Calculated properties

[LAK with a full core hole on r²SCAN geometries] amorphous In-Ga oxide (In:Ga = 1:2), O atom (neighbours Ga at 1.84 Å (which has 4 O), Ga at 1.88 Å (4 O), Ga at 2.00 Å (6 O)), defect-free, quenched sample 8, 1 eV broadening, energy scale calibrated to ZnO's measured peak (remark: not checked against measurements; a learned potential made the glass): peak cross-section of the O K-edge absorption (1st of 3 peaks) = 1.29 Mb, peak cross-section of the O K-edge absorption (2nd of 3 peaks) = 0.72 Mb, peak cross-section of the O K-edge absorption (3rd of 3 peaks) = 0.79 Mb
[r²SCAN with half a core hole] amorphous In-Ga oxide (In:Ga = 1:1), O atom (neighbours Ga at 1.89 Å (which has 5 O), Ga at 1.89 Å (5 O), In at 2.17 Å (6 O)), defect-free, quenched sample 8, 1 eV broadening, energy scale calibrated to ZnO's measured peak (remark: not checked against measurements; a learned potential made the glass): peak cross-section of the O K-edge absorption (1st of 3 peaks) = 1.11 Mb, peak cross-section of the O K-edge absorption (2nd of 3 peaks) = 0.70 Mb, peak cross-section of the O K-edge absorption (3rd of 3 peaks) = 1.11 Mb